Relaxed structures from a DFT study of the etch step NF3(g) → 2 F (each on 1 Al) + NF (on 2 Al and 2 O), with the surface's Al-O formed, and Al-O parted (NF3 breaking its N-F bond) on bare amorphous Al2O3

They can include metastable forms, forms that only their symmetry keeps from distorting, and reference structures, such as a clean host or a free molecule. Many lattices were held, and may come from another functional. Learned potentials proposed many of the starting structures, and made any amorphous part.

A slab (36 Al, 3 F, 6 H, 1 N and 57 O atoms), relaxed in r2SCAN+rVV10 with the first 52 atoms held:
103
Lattice="10.3634 0 0 -0.0736 10.699 0 0 0 27.5" pbc="T T F"
H 0.559 4.656 6
H 9.607 0.713 6.199
H 5.632 10.403 6.731
O 0.467 5.129 6.829
O 9.748 10.666 6.761
H 9.216 6.821 7.071
O 5.081 10.394 7.52
H 5.85 3.325 7.611
H 1.074 0.032 7.696
O 8.667 6.339 7.703
O 9.895 2.857 7.856
O 7.309 9.059 7.923
O 7.394 1.112 8.008
O 5.21 2.731 8.013
O 2.407 3.369 8.13
Al 9.449 4.684 8.081
Al 1.776 5.05 8.104
O 2.843 6.349 8.106
Al 8.641 10.293 8.097
O 1.708 0.529 8.281
Al 1.059 2.227 8.485
Al 5.694 1.061 8.626
O 7.882 4.029 8.639
O 9.609 8.793 8.656
Al 8.473 2.212 8.85
Al 5.698 9.097 8.78
Al 8.071 7.672 8.858
O 3.776 9.044 9.201
Al 3.864 3.176 9.336
O 0.419 4.942 9.326
O 9.387 0.712 9.424
Al 3.141 7.388 9.432
O 4.031 1.361 9.509
O 6.329 7.542 9.528
Al 2.936 10.63 9.5
O 5.972 10.427 9.972
Al 6.879 4.149 10.114
O 0.801 2.328 10.245
O 5.134 4.168 10.174
Al 10.305 8.272 10.16
O 1.593 7.613 10.329
O 9.011 7.104 10.36
O 7.605 2.534 10.503
O 2.728 4.054 10.619
Al 0.226 0.58 10.739
O 4.096 6.629 10.674
Al 0.954 4.024 10.781
O 1.936 10.629 10.955
O 7.274 5.504 11.122
Al 5.875 6.843 11.183
O 9.971 9.604 11.252
Al 4.009 4.947 11.604
Al 5.891 10.105 11.677
Al 8.945 6.034 11.778
Al 8.096 1.824 11.991
O 10.145 4.617 12
Al 1.833 7.175 12.051
O 6.295 8.39 12.144
O 9.78 1.369 12.176
O 7.258 0.36 12.47
O 0.109 7.346 12.504
O 4.401 10.538 12.54
O 2.457 5.626 12.62
O 5.207 5.95 12.647
O 4.568 3.486 12.704
Al 2.528 10.355 12.694
O 2.548 8.512 12.932
Al 10.093 9.024 12.924
O 2.348 1.489 13.218
O 7.577 2.795 13.404
Al 0.599 1.374 13.518
O 8.526 5.834 13.5
O 0.772 10.313 13.549
Al 3.496 2.631 13.833
Al 5.922 3.271 13.848
Al 6.907 8.337 13.822
O 8.546 9.05 13.781
Al 9.885 4.641 13.885
Al 7.793 10.622 14.133
O 0.005 2.881 14.186
Al 4.85 0.044 14.317
Al 2.388 5.38 14.387
Al 5.123 6.059 14.369
O 5.001 1.807 14.511
O 6.274 9.859 14.584
Al 2.69 8.369 14.749
O 0.707 5.579 14.813
Al 8.728 2.626 14.85
O 2.956 3.863 14.87
O 6.084 4.655 14.925
O 3.525 6.703 14.9
O 6.448 7.082 14.867
O 3.417 9.926 14.937
Al 7.726 5.736 15.143
O 8.677 0.967 15.175
O 8.691 4.227 15.413
O 1.169 8.156 15.52
Al 0.053 6.917 15.788
O 8.775 6.77 16.122
F 0.794 6.329 17.527
N 0.036 5.074 18.047
F 1.014 4.544 18.807
F 9.59 5.637 18.948

A slab (36 Al, 3 F, 6 H, 1 N and 57 O atoms), relaxed in r2SCAN+rVV10 with the first 52 atoms held:
103
Lattice="10.3634 0 0 -0.0736 10.699 0 0 0 27.5" pbc="T T F"
H 0.559 4.656 6
H 9.607 0.713 6.199
H 5.632 10.403 6.731
O 0.467 5.129 6.829
O 9.748 10.666 6.761
H 9.216 6.821 7.071
O 5.081 10.394 7.52
H 5.85 3.325 7.611
H 1.074 0.032 7.696
O 8.667 6.339 7.703
O 9.895 2.857 7.856
O 7.309 9.059 7.923
O 7.394 1.112 8.008
O 5.21 2.731 8.013
O 2.407 3.369 8.13
Al 9.449 4.684 8.081
Al 1.776 5.05 8.104
O 2.843 6.349 8.106
Al 8.641 10.293 8.097
O 1.708 0.529 8.281
Al 1.059 2.227 8.485
Al 5.694 1.061 8.626
O 7.882 4.029 8.639
O 9.609 8.793 8.656
Al 8.473 2.212 8.85
Al 5.698 9.097 8.78
Al 8.071 7.672 8.858
O 3.776 9.044 9.201
Al 3.864 3.176 9.336
O 0.419 4.942 9.326
O 9.387 0.712 9.424
Al 3.141 7.388 9.432
O 4.031 1.361 9.509
O 6.329 7.542 9.528
Al 2.936 10.63 9.5
O 5.972 10.427 9.972
Al 6.879 4.149 10.114
O 0.801 2.328 10.245
O 5.134 4.168 10.174
Al 10.305 8.272 10.16
O 1.593 7.613 10.329
O 9.011 7.104 10.36
O 7.605 2.534 10.503
O 2.728 4.054 10.619
Al 0.226 0.58 10.739
O 4.096 6.629 10.674
Al 0.954 4.024 10.781
O 1.936 10.629 10.955
O 7.274 5.504 11.122
Al 5.875 6.843 11.183
O 9.971 9.604 11.252
Al 4.009 4.947 11.604
Al 5.89 10.107 11.678
Al 8.945 6.034 11.778
Al 8.096 1.825 11.992
O 10.145 4.617 12
Al 1.835 7.177 12.052
O 6.294 8.391 12.146
O 9.78 1.368 12.177
O 7.256 0.362 12.472
O 0.111 7.347 12.503
O 4.4 10.537 12.545
O 2.459 5.628 12.62
O 5.207 5.95 12.648
O 4.569 3.485 12.704
Al 2.528 10.355 12.692
O 2.55 8.514 12.934
Al 10.094 9.024 12.925
O 2.35 1.487 13.221
O 7.577 2.796 13.405
Al 0.6 1.374 13.518
O 8.526 5.835 13.5
O 0.772 10.314 13.55
Al 3.497 2.63 13.834
Al 5.922 3.272 13.85
Al 6.908 8.338 13.824
O 8.547 9.052 13.782
Al 9.884 4.641 13.886
Al 7.793 10.623 14.134
O 0.005 2.88 14.187
Al 4.851 0.043 14.323
Al 2.388 5.38 14.386
Al 5.124 6.059 14.37
O 5.002 1.807 14.515
O 6.276 9.86 14.588
O 0.707 5.58 14.81
Al 2.692 8.369 14.753
Al 8.728 2.626 14.851
O 2.955 3.862 14.869
O 6.084 4.655 14.927
O 3.526 6.701 14.902
O 6.447 7.083 14.867
O 3.426 9.919 14.952
Al 7.726 5.737 15.143
O 8.676 0.968 15.177
O 8.692 4.228 15.411
O 1.168 8.157 15.517
Al 0.053 6.918 15.786
O 8.776 6.771 16.122
F 0.805 6.327 17.516
N 0.056 5.061 18.025
F 1.052 4.505 18.742
F 9.641 5.607 18.963

A slab (36 Al, 3 F, 6 H, 1 N and 57 O atoms), relaxed in r2SCAN+rVV10 with the first 52 atoms held:
103
Lattice="10.3634 0 0 -0.0736 10.699 0 0 0 27.5" pbc="T T F"
H 0.559 4.656 6
H 9.607 0.713 6.199
H 5.632 10.403 6.731
O 0.467 5.129 6.829
O 9.748 10.666 6.761
H 9.216 6.821 7.071
O 5.081 10.394 7.52
H 5.85 3.325 7.611
H 1.074 0.032 7.696
O 8.667 6.339 7.703
O 9.895 2.857 7.856
O 7.309 9.059 7.923
O 7.394 1.112 8.008
O 5.21 2.731 8.013
O 2.407 3.369 8.13
Al 9.449 4.684 8.081
Al 1.776 5.05 8.104
O 2.843 6.349 8.106
Al 8.641 10.293 8.097
O 1.708 0.529 8.281
Al 1.059 2.227 8.485
Al 5.694 1.061 8.626
O 7.882 4.029 8.639
O 9.609 8.793 8.656
Al 8.473 2.212 8.85
Al 5.698 9.097 8.78
Al 8.071 7.672 8.858
O 3.776 9.044 9.201
Al 3.864 3.176 9.336
O 0.419 4.942 9.326
O 9.387 0.712 9.424
Al 3.141 7.388 9.432
O 4.031 1.361 9.509
O 6.329 7.542 9.528
Al 2.936 10.63 9.5
O 5.972 10.427 9.972
Al 6.879 4.149 10.114
O 0.801 2.328 10.245
O 5.134 4.168 10.174
Al 10.305 8.272 10.16
O 1.593 7.613 10.329
O 9.011 7.104 10.36
O 7.605 2.534 10.503
O 2.728 4.054 10.619
Al 0.226 0.58 10.739
O 4.096 6.629 10.674
Al 0.954 4.024 10.781
O 1.936 10.629 10.955
O 7.274 5.504 11.122
Al 5.875 6.843 11.183
O 9.971 9.604 11.252
Al 4.009 4.947 11.604
Al 5.838 10.158 11.687
Al 8.947 6.043 11.774
O 10.153 4.63 11.938
Al 8.094 1.872 12.026
Al 1.822 7.173 12.047
O 6.226 8.421 12.146
O 9.777 1.421 12.158
O 7.23 0.395 12.481
O 0.061 7.276 12.471
O 2.435 5.622 12.633
O 4.35 10.56 12.583
O 4.542 3.469 12.719
O 5.204 5.97 12.651
Al 2.445 10.401 12.701
O 2.524 8.519 12.907
Al 10.093 8.966 12.946
O 2.16 1.518 13.316
O 7.557 2.836 13.457
O 0.761 10.262 13.515
O 8.576 5.641 13.564
Al 0.351 1.3 13.699
Al 10.07 4.638 13.721
Al 3.401 2.619 13.816
Al 6.831 8.392 13.807
O 8.501 8.983 13.753
Al 5.855 3.162 13.935
Al 7.842 10.618 14.097
O 10.189 3 14.309
Al 4.805 0.03 14.377
Al 2.409 5.387 14.41
Al 5.066 6.079 14.361
O 4.854 1.776 14.524
O 6.297 9.909 14.615
O 9.189 0.859 14.749
Al 2.593 8.387 14.723
O 0.724 5.529 14.831
O 6.492 7.068 14.841
O 2.999 3.89 14.875
O 6.019 4.656 14.884
O 3.499 6.741 14.902
Al 8.578 2.522 15.015
Al 7.561 5.624 15.006
O 3.413 9.864 15.01
O 0.985 8.131 15.296
F 7.178 1.96 15.827
O 8.385 4.197 15.891
Al 0.348 6.759 16.073
O 8.899 6.258 16.284
N 9.163 4.93 16.791
F 1.003 6.437 17.553
F 8.394 4.893 17.97

A slab (36 Al, 3 F, 6 H, 1 N and 57 O atoms), relaxed in r2SCAN+rVV10 with the first 52 atoms held:
103
Lattice="10.3634 0 0 -0.0736 10.699 0 0 0 27.5" pbc="T T F"
H 0.559 4.656 6
H 9.607 0.713 6.199
H 5.632 10.403 6.731
O 0.467 5.129 6.829
O 9.748 10.666 6.761
H 9.216 6.821 7.071
O 5.081 10.394 7.52
H 5.85 3.325 7.611
H 1.074 0.032 7.696
O 8.667 6.339 7.703
O 9.895 2.857 7.856
O 7.309 9.059 7.923
O 7.394 1.112 8.008
O 5.21 2.731 8.013
O 2.407 3.369 8.13
Al 9.449 4.684 8.081
Al 1.776 5.05 8.104
O 2.843 6.349 8.106
Al 8.641 10.293 8.097
O 1.708 0.529 8.281
Al 1.059 2.227 8.485
Al 5.694 1.061 8.626
O 7.882 4.029 8.639
O 9.609 8.793 8.656
Al 8.473 2.212 8.85
Al 5.698 9.097 8.78
Al 8.071 7.672 8.858
O 3.776 9.044 9.201
Al 3.864 3.176 9.336
O 0.419 4.942 9.326
O 9.387 0.712 9.424
Al 3.141 7.388 9.432
O 4.031 1.361 9.509
O 6.329 7.542 9.528
Al 2.936 10.63 9.5
O 5.972 10.427 9.972
Al 6.879 4.149 10.114
O 0.801 2.328 10.245
O 5.134 4.168 10.174
Al 10.305 8.272 10.16
O 1.593 7.613 10.329
O 9.011 7.104 10.36
O 7.605 2.534 10.503
O 2.728 4.054 10.619
Al 0.226 0.58 10.739
O 4.096 6.629 10.674
Al 0.954 4.024 10.781
O 1.936 10.629 10.955
O 7.274 5.504 11.122
Al 5.875 6.843 11.183
O 9.971 9.604 11.252
Al 4.009 4.947 11.604
Al 5.891 10.107 11.679
Al 8.942 6.032 11.776
Al 8.097 1.827 11.994
O 10.143 4.617 11.999
Al 1.836 7.18 12.053
O 6.295 8.392 12.146
O 9.781 1.367 12.178
O 7.256 0.363 12.472
O 0.113 7.351 12.512
O 4.4 10.537 12.545
O 2.457 5.629 12.618
O 5.207 5.948 12.645
O 4.571 3.483 12.702
Al 2.529 10.355 12.695
O 2.55 8.513 12.939
Al 10.089 9.029 12.922
O 2.348 1.486 13.22
O 7.58 2.796 13.41
Al 0.598 1.372 13.522
O 8.527 5.839 13.499
O 0.77 10.311 13.555
Al 3.497 2.629 13.831
Al 5.923 3.27 13.849
Al 6.907 8.34 13.825
O 8.546 9.055 13.783
Al 9.88 4.636 13.884
Al 7.791 10.627 14.137
O 0.005 2.879 14.188
Al 4.85 0.044 14.324
Al 2.39 5.381 14.384
Al 5.122 6.056 14.367
O 5.001 1.807 14.513
O 6.275 9.861 14.589
O 0.707 5.579 14.807
Al 2.696 8.368 14.758
Al 8.731 2.628 14.865
O 2.956 3.864 14.864
O 6.086 4.654 14.925
O 3.528 6.701 14.898
O 6.442 7.083 14.864
O 3.421 9.923 14.949
Al 7.721 5.739 15.142
O 8.677 0.969 15.18
O 8.698 4.237 15.408
O 1.187 8.141 15.55
Al 0.03 6.93 15.736
O 8.763 6.801 16.102
F 2.075 5.862 17.732
N 0.734 6.151 17.663
F 0.147 5.002 18.085
F 0.543 7.012 18.703

A slab (36 Al, 3 F, 6 H, 1 N and 57 O atoms), relaxed in r2SCAN+rVV10 with the first 52 atoms held:
103
Lattice="10.3634 0 0 -0.0736 10.699 0 0 0 27.5" pbc="T T F"
H 0.559 4.656 6
H 9.607 0.713 6.199
H 5.632 10.403 6.731
O 0.467 5.129 6.829
O 9.748 10.666 6.761
H 9.216 6.821 7.071
O 5.081 10.394 7.52
H 5.85 3.325 7.611
H 1.074 0.032 7.696
O 8.667 6.339 7.703
O 9.895 2.857 7.856
O 7.309 9.059 7.923
O 7.394 1.112 8.008
O 5.21 2.731 8.013
O 2.407 3.369 8.13
Al 9.449 4.684 8.081
Al 1.776 5.05 8.104
O 2.843 6.349 8.106
Al 8.641 10.293 8.097
O 1.708 0.529 8.281
Al 1.059 2.227 8.485
Al 5.694 1.061 8.626
O 7.882 4.029 8.639
O 9.609 8.793 8.656
Al 8.473 2.212 8.85
Al 5.698 9.097 8.78
Al 8.071 7.672 8.858
O 3.776 9.044 9.201
Al 3.864 3.176 9.336
O 0.419 4.942 9.326
O 9.387 0.712 9.424
Al 3.141 7.388 9.432
O 4.031 1.361 9.509
O 6.329 7.542 9.528
Al 2.936 10.63 9.5
O 5.972 10.427 9.972
Al 6.879 4.149 10.114
O 0.801 2.328 10.245
O 5.134 4.168 10.174
Al 10.305 8.272 10.16
O 1.593 7.613 10.329
O 9.011 7.104 10.36
O 7.605 2.534 10.503
O 2.728 4.054 10.619
Al 0.226 0.58 10.739
O 4.096 6.629 10.674
Al 0.954 4.024 10.781
O 1.936 10.629 10.955
O 7.274 5.504 11.122
Al 5.875 6.843 11.183
O 9.971 9.604 11.252
Al 4.009 4.947 11.604
Al 5.869 10.112 11.678
Al 8.941 6.023 11.763
Al 8.108 1.825 11.988
O 10.134 4.625 11.981
Al 1.882 7.187 12.055
O 9.783 1.355 12.175
O 6.261 8.397 12.161
O 7.285 0.335 12.411
O 0.154 7.331 12.514
O 2.474 5.625 12.625
O 5.216 5.931 12.64
O 4.398 10.558 12.583
O 4.541 3.458 12.714
Al 2.501 10.372 12.694
Al 10.111 8.994 12.893
O 2.598 8.519 12.955
O 2.277 1.442 13.326
O 7.547 2.712 13.464
O 8.536 5.859 13.488
O 0.785 10.242 13.546
Al 0.463 1.291 13.655
O 8.565 8.989 13.743
Al 6.899 8.354 13.833
Al 3.452 2.604 13.855
Al 5.89 3.252 13.865
Al 9.898 4.651 13.868
Al 7.903 10.606 14.021
O 0.027 2.941 14.155
Al 4.884 0.04 14.36
Al 2.397 5.373 14.395
Al 5.126 6.05 14.362
O 4.98 1.806 14.555
O 6.377 9.934 14.592
O 9.096 0.912 14.84
O 0.713 5.611 14.792
Al 2.739 8.358 14.782
Al 8.763 2.632 14.862
O 2.964 3.863 14.887
O 6.096 4.653 14.915
O 3.54 6.683 14.905
O 6.438 7.09 14.863
Al 7.729 5.747 15.128
O 3.549 9.845 15.063
O 8.711 4.256 15.383
Al 0 7.001 15.6
O 1.215 8.155 15.567
O 8.775 6.822 16.085
N 7.621 2.169 16.858
F 6.951 0.983 17.02
F 6.782 3.08 17.409
F 8.637 2.077 17.776

A slab (36 Al, 3 F, 6 H, 1 N and 57 O atoms), relaxed in r2SCAN+rVV10 with the first 52 atoms held:
103
Lattice="10.3634 0 0 -0.0736 10.699 0 0 0 27.5" pbc="T T F"
H 0.559 4.656 6
H 9.607 0.713 6.199
H 5.632 10.403 6.731
O 0.467 5.129 6.829
O 9.748 10.666 6.761
H 9.216 6.821 7.071
O 5.081 10.394 7.52
H 5.85 3.325 7.611
H 1.074 0.032 7.696
O 8.667 6.339 7.703
O 9.895 2.857 7.856
O 7.309 9.059 7.923
O 7.394 1.112 8.008
O 5.21 2.731 8.013
O 2.407 3.369 8.13
Al 9.449 4.684 8.081
Al 1.776 5.05 8.104
O 2.843 6.349 8.106
Al 8.641 10.293 8.097
O 1.708 0.529 8.281
Al 1.059 2.227 8.485
Al 5.694 1.061 8.626
O 7.882 4.029 8.639
O 9.609 8.793 8.656
Al 8.473 2.212 8.85
Al 5.698 9.097 8.78
Al 8.071 7.672 8.858
O 3.776 9.044 9.201
Al 3.864 3.176 9.336
O 0.419 4.942 9.326
O 9.387 0.712 9.424
Al 3.141 7.388 9.432
O 4.031 1.361 9.509
O 6.329 7.542 9.528
Al 2.936 10.63 9.5
O 5.972 10.427 9.972
Al 6.879 4.149 10.114
O 0.801 2.328 10.245
O 5.134 4.168 10.174
Al 10.305 8.272 10.16
O 1.593 7.613 10.329
O 9.011 7.104 10.36
O 7.605 2.534 10.503
O 2.728 4.054 10.619
Al 0.226 0.58 10.739
O 4.096 6.629 10.674
Al 0.954 4.024 10.781
O 1.936 10.629 10.955
O 7.274 5.504 11.122
Al 5.875 6.843 11.183
O 9.971 9.604 11.252
Al 4.009 4.947 11.604
Al 5.901 10.102 11.679
Al 8.933 6.029 11.783
Al 8.104 1.824 11.993
O 10.138 4.618 11.999
Al 1.845 7.183 12.053
O 6.307 8.386 12.149
O 9.787 1.366 12.177
O 7.268 0.357 12.472
O 0.124 7.36 12.538
O 4.41 10.539 12.54
O 2.459 5.629 12.617
O 5.208 5.949 12.641
O 4.573 3.476 12.689
Al 2.537 10.359 12.693
O 2.569 8.517 12.929
Al 10.095 9.043 12.918
O 2.354 1.488 13.214
O 7.591 2.791 13.408
Al 0.606 1.377 13.521
O 8.524 5.843 13.514
O 0.779 10.316 13.551
Al 3.504 2.628 13.827
Al 5.929 3.26 13.829
Al 6.917 8.326 13.832
O 8.557 9.049 13.79
Al 9.869 4.627 13.887
Al 7.796 10.621 14.14
O 0.003 2.877 14.191
Al 4.862 0.043 14.319
Al 2.391 5.378 14.385
Al 5.124 6.049 14.361
O 5.01 1.804 14.504
O 6.281 9.852 14.587
Al 2.722 8.368 14.746
O 0.704 5.583 14.79
Al 8.733 2.622 14.874
O 2.959 3.862 14.856
O 6.078 4.64 14.895
O 3.532 6.699 14.892
O 6.438 7.076 14.877
O 3.431 9.928 14.944
O 8.679 0.962 15.185
Al 7.709 5.73 15.192
O 8.697 4.232 15.413
O 1.202 8.16 15.52
Al -0.002 6.999 15.562
O 8.788 6.837 16.074
N 6.78 5.364 17.433
F 5.491 5.843 17.588
F 6.645 4.04 17.78
F 7.421 5.887 18.512
